Computed values

| compound | symmetry | method | DOS near E$_{F}$ (about ±0.4 eV) [states/eV per atom] | DOS spin polarization near E$_{F}$ [%] | maximum local spin moment [μ_B] | magnetocrystalline anisotropy K per atom (K > 0 for an easy axis) [meV atom⁻¹] | K$_{u}$ [MJ/m³] | μ$_{orb}$ of the most magnetic element [μ_B] |
|---|---|---|---|---|---|---|---|---|
| orthorhombic Fe$_{3}$Ni$_{4}$Pd intermetallic | Cmmm, orthorhombic | DFT (PBEsol) | 0.851 | -49.69 | 2.787 | 0.006 | 0.082 | 0.050 |